DFT results

| Crystal | Case | Theory | Remark | Ground-state partial charge on Ir from Bader analysis [e] | Bader charge of Ir with the core hole (hole charge included) [e] | Initial-state ΔBE(Ir 4f7/2) range across like atoms (max − min) [eV] |
|---|---|---|---|---|---|---|
| Ir(111), with a quarter layer of O in fcc hollows (2×2) | surface Ir atom (bonded to 9 Ir, and to Cl of the adsorbate; 1.3 Å below the adsorbate-free surface's top heavy atom; one of 3 alike) beside reacted MoOCl4 (split into Cl3MoO (on Ir and O) and Cl (on Ir)), coverage 0.98 per nm² | r2SCAN on r2SCAN+rVV10 geometries | other products may be lower | 0.10 | -0.07 | 0.32 |